First-principles data

compound & symmetry & system & theory & surface energy [J m-2] \\
\hline
cubic Co$_4$KSb$_{12}$ & Im$\bar{3}$ & (100) surface, no spin & PBEsol & 0.8 \\
rhombohedral In$_3$Se & R$\bar{3}$m & (0001) surface & r²SCAN+rVV10 & 0.5 \\
monoclinic SmIO$_5$ & C2/c & (111) surface & r²SCAN+rVV10 & 1.2 \\
triclinic Bi$_4$O$_7$ & P$\bar{1}$ & (1$\bar{1}$0) surface & r²SCAN+rVV10 & 0.8 \\